First-principles data

Formula	Symmetry	Functional	Formation energy [eV/atom]
Mn2S3	R-3	r2SCAN	-0.88
AcRh3Sn2	P6/mmm, No. 191	r2SCAN	-0.71
Cs2UO2F4	C2/m, No. 12	r2SCAN	-3.36
K3Li2CuF9	P-3m1, No. 164	r2SCAN	-2.56
K3CeBi3Se8	R-3m, No. 166	r²SCAN+rVV10	-1.09
Cs2RbLaBr6	P2_1/c, No. 14	r²SCAN+rVV10	-2.14
Sc4AuAl12	Im-3m, No. 229	r2SCAN	-0.45
CoGa2F9	C2/m	r²SCAN+U	-2.62
RbLiTeO4	I-4, No. 82	r2SCAN	-1.56
YV2Ru2	I4/mmm, No. 139	r2SCAN	-0.28
TlHgCrF6	P312	r²SCAN+U	-2.33
Ag2Br6Cl	C2/c	r²SCAN+rVV10	-0.20
KTcBr3	C2/m	r²SCAN+rVV10	-1.04
NiSnAs	P21/c	r2SCAN	-0.23
LiMnO4	Cmcm, No. 63	r2SCAN	-1.50
Ag8CuF6	P-1, No. 2	r2SCAN	-0.96
SrPt(PO4)2	C2/c, No. 15	r2SCAN	-2.21
NH4LuP2O7	P2_1/c, No. 14	r2SCAN	-2.09
Nb2Cr3Si	R-3m, No. 166	r2SCAN	-0.22
Sr3Au2Al4	C2/m	r2SCAN	-0.52
Sr2CuRuO6	I4/m, No. 87	r2SCAN	-1.89
CuZn2MnSe4	I-42m	r2SCAN	-0.68
Tb2Ti3Si4	P4_12_12, No. 92	r2SCAN	-0.86
TlCd2SbO6	R3, No. 146	r2SCAN	-1.28
Sc4IrAu2Zn	R-3m	r2SCAN	-0.81
Rb8H3Cl4F	R-3m, No. 166	r²SCAN+rVV10	-1.59
BaSr2Sn3O9	C2, No. 5	r2SCAN	-2.46
V6MnFe	Pm-3, No. 200	r2SCAN	-0.06
TlHgVO5	C2/c	r2SCAN	-1.42
Li2CeUF8	I-4	r²SCAN+U	-3.86
LiLa2CrO6	P-1	r²SCAN+U	-2.98
Ni3Pd5	Cmmm	r2SCAN	0.03